First-principles data

We ran optB88-vdW//rev-vdW-DF2 on Rh(100) with adsorbed CH2F2 (remark: the same calculation in rev-vdW-DF2 missed its lab check on binding energies) and found that its harmonic free energy of adsorption at 10 Pa (200 °C) is 0.76 eV, its harmonic free energy of adsorption at 10 Pa (300 °C) is 0.97 eV and its harmonic free energy of adsorption at 10 Pa (400 °C) is 1.17 eV. When Ti(N(CH3)2)3Cp adsorbed on N/Ti-terminated TiN(100) is calculated with r2SCAN+rVV10//rev-vdW-DF2 (remark: the same calculation in rev-vdW-DF2 missed its lab check on binding energies), the harmonic free energy of adsorption at 10 Pa (200 °C) is 0.04 eV, the harmonic free energy of adsorption at 10 Pa (300 °C) is 0.40 eV and the harmonic free energy of adsorption at 10 Pa (400 °C) is 0.77 eV. When Al(N(CH3)2)2F/Ni2Al3(10-11) (Al-terminated) is calculated with RPBE//rev-vdW-DF2 (remark: the same calculation in rev-vdW-DF2 missed its lab check on binding energies), the harmonic free energy of adsorption at 10 Pa (200 °C) is -0.34 eV, the harmonic free energy of adsorption at 10 Pa (300 °C) is -0.01 eV and the harmonic free energy of adsorption at 10 Pa (400 °C) is 0.30 eV. When Al(CH3)ClF on aluminum-terminated D0₂₃-structured ZrAl3(110) is calculated with rev-vdW-DF2 (remark: this method missed its lab check on binding energies), the harmonic free energy of adsorption at 10 Pa (200 °C) is -0.66 eV, the harmonic free energy of adsorption at 10 Pa (300 °C) is -0.39 eV and the harmonic free energy of adsorption at 10 Pa (400 °C) is -0.13 eV. We ran RPBE//rev-vdW-DF2 on AlH2(EtCp) adsorbed on Al/Ru-terminated RuAl(110) (remark: the same calculation in rev-vdW-DF2 missed its lab check on binding energies; an adsorbate's ring lies on the surface, and has nearly left its metal) and found that its harmonic free energy of adsorption at 10 Pa (200 °C) is -0.99 eV, its harmonic free energy of adsorption at 10 Pa (300 °C) is -0.67 eV and its harmonic free energy of adsorption at 10 Pa (400 °C) is -0.36 eV. When cyclo[CH2CH2CH2CH2CH2CH2] adsorbate on Si-terminated C49-TiSi2(021), Miller indices for a < c < b is calculated with r2SCAN+rVV10//rev-vdW-DF2 (remark: the same calculation in rev-vdW-DF2 missed its lab check on binding energies), the harmonic free energy of adsorption at 10 Pa (200 °C) is 0.71 eV, the harmonic free energy of adsorption at 10 Pa (300 °C) is 0.93 eV and the harmonic free energy of adsorption at 10 Pa (400 °C) is 1.15 eV. We ran rev-vdW-DF2 on Pt(111) with adsorbed PtF6 (remark: this method missed its lab check on binding energies) and found that its harmonic free energy of adsorption at 10 Pa (200 °C) is -1.92 eV, its harmonic free energy of adsorption at 10 Pa (300 °C) is -1.66 eV and its harmonic free energy of adsorption at 10 Pa (400 °C) is -1.40 eV. We ran r2SCAN+rVV10//rev-vdW-DF2 on the cyclic surface species cyclo[C(CH2)CHCHCHCH] on the mixed hafnium/nitrogen-terminated HfN(100) face (remark: the same calculation in rev-vdW-DF2 missed its lab check on binding energies) and found that its harmonic free energy of adsorption at 10 Pa (200 °C) is -2.60 eV, its harmonic free energy of adsorption at 10 Pa (300 °C) is -2.33 eV and its harmonic free energy of adsorption at 10 Pa (400 °C) is -2.06 eV. When AlH2Cl adsorbed on Al/Cu-terminated η2-CuAl(001) (axes b < c < a) is calculated with r2SCAN+rVV10//rev-vdW-DF2 (remark: the same calculation in rev-vdW-DF2 missed its lab check on binding energies), the harmonic free energy of adsorption at 10 Pa (200 °C) is -1.06 eV, the harmonic free energy of adsorption at 10 Pa (300 °C) is -0.80 eV and the harmonic free energy of adsorption at 10 Pa (400 °C) is -0.55 eV. When Al(CH3)2Cl adsorbate on Al/Cu-terminated θ-phase CuAl2(101) is calculated with RPBE//rev-vdW-DF2 (remark: the same calculation in rev-vdW-DF2 missed its lab check on binding energies), the harmonic free energy of adsorption at 10 Pa (200 °C) is 0.81 eV, the harmonic free energy of adsorption at 10 Pa (300 °C) is 1.07 eV and the harmonic free energy of adsorption at 10 Pa (400 °C) is 1.32 eV. When MoH2Cp2 adsorbed on Mo(110) is calculated with optB88-vdW//rev-vdW-DF2 (remark: the same calculation in rev-vdW-DF2 missed its lab check on binding energies; an adsorbate's ring lies on the surface, and has nearly left its metal; some starts fell apart, so it may be short-lived), the harmonic free energy of adsorption at 10 Pa (200 °C) is -3.21 eV, the harmonic free energy of adsorption at 10 Pa (300 °C) is -2.93 eV and the harmonic free energy of adsorption at 10 Pa (400 °C) is -2.65 eV. We ran rev-vdW-DF2 on CH2CHCCH adsorbed on Al-terminated NiAl(100) (remark: this method missed its lab check on binding energies) and found that its harmonic free energy of adsorption at 10 Pa (200 °C) is -2.37 eV, its harmonic free energy of adsorption at 10 Pa (300 °C) is -2.06 eV and its harmonic free energy of adsorption at 10 Pa (400 °C) is -1.76 eV.